First-principles data

hybrid DFT (HSE06) gives Pb(Si) in cubic CaSiO3 perovskite (1 in 8) a computed largest gap near EF of 4.082 eV and a computed ε(lowest unoccupied) − ε(highest occupied) of 4.082 eV.